{"formula": "single-layer MoS2 stacked on polar single-layer Ga2S3 with the α-In2Se3 structure", "case": "2×2 on √3×√3 cells, rotated by 30°, the polar layer strained to fit, the polar layer's dipole towards MoS2, which lies on its fourfold side", "xc": "rev-vdW-DF2 with spin-orbit coupling", "remark": "not checked against measurements", "valence band maximum relative to the vacuum above (at 0.47 of the way from Γ to K in the supercell's folded zone) [eV]": -5.735, "fraction of the VBM state localized on layer 1 from the bottom [%]": 100, "fraction of the VBM state localized on layer 2 from the bottom [%]": 0.00, "conduction band minimum relative to the vacuum above (at K in the supercell's folded zone) [eV]": -4.413, "proportion of the conduction-band-edge state localised in layer 1 from the bottom [%]": 0.00, "proportion of the conduction-band-edge state localised in layer 2 from the bottom [%]": 100}